Calculated properties

MS0 run on CoRu₄Zr₅ (P4/mmm), pressurized to 9 GPa finished: calculated VBM–CBM gap = 0.00 eV